Q: What does r2SCAN+rVV10 give for one Ar atom in Y2O3 (amorphous) (remark: not checked against measurements; a learned potential made the glass; in some cells a lower path may be missing, or the gas only turns or shifts at the saddle, or the barrier is only a lower bound for its path, or one of the path's saddles is unconfirmed, so the barrier may be too low, or what the saddle joins is unconfirmed, or the top is approximate, as no saddle converged)?
A: The barrier to permeation (highest point of the easiest path through the glass, relative to the free gas, median over 5 cells) is 3.88 eV, the barrier to permeation with zero-point energy (highest point of the easiest path through the glass, relative to the free gas, median over 5 cells) is 3.91 eV, the barrier to diffusion (highest point of the easiest path through the glass, relative to the lowest site, median over 5 cells) is 2.80 eV and the barrier to diffusion with zero-point energy (highest point of the easiest path through the glass, relative to the lowest site, median over 5 cells) is 2.80 eV.

Q: What does rev-vdW-DF2 on r2SCAN+rVV10 geometries give for one NO molecule in p-OSG (SiCOH) with 2 CH3 per 3 Si (cell composition Si27C18O45H54) (remark: not checked against measurements; the glass is a bond-switching model; the search can miss sites where the gas takes an electron or reacts; in some cells the top is approximate, as no saddle converged, or a lower path may be missing)?
A: The barrier to permeation (highest point of the easiest path through the glass, relative to the free gas, median over 5 cells) is -0.14 eV and the barrier to diffusion (highest point of the easiest path through the glass, relative to the lowest site, median over 5 cells) is 0.10 eV.